YbCeS3 (Cmcm, No. 63) / DFT (r2SCAN) / largest sphere-integrated spin magnetic moment 0.70 μ_B
Mn2LaBaSe5 (P4/mmm, No. 123) / r2SCAN+rVV10 / largest sphere-integrated spin magnetic moment 3.95 μ_B
Gd2OSe2 (Pnma, No. 62) / DFT (r2SCAN) / largest sphere-integrated spin magnetic moment 6.87 μ_B / mean spin splitting ⟨ΔEs⟩ of the filled bands (topmost 1 eV) 0.010 eV / average spin splitting within 1 eV above the conduction band minimum 0.003 eV / energy change from the most favourable altermagnetic order to the most favourable competing order 0.1 meV per magnetic atom
FeZr6P2 (P-62m, No. 189) / DFT (r2SCAN) / largest sphere-integrated spin magnetic moment 1.78 μ_B